Calculated properties

- NaCr(SO4)2 [P-3]: r2SCAN+U volume 12.0 Å³/atom
- RaLa2ZnO5 [I4/mcm]: DFT-r2SCAN nearest neighbours (Zn–O) 1.97 Å, nearest neighbours (La–O) 2.36 Å, nearest neighbours (Ra–O) 2.92 Å
- Rb2UNp2Te6 [C2/m]: r2SCAN+rVV10 magnetisation 0.26 T, spin polarisation at Fermi level 100 %
- Mg2PtSi2 [C2/m]: DFT-r2SCAN resistivity times mean free path along worst axis 32.3 ×10⁻¹⁶ Ω m²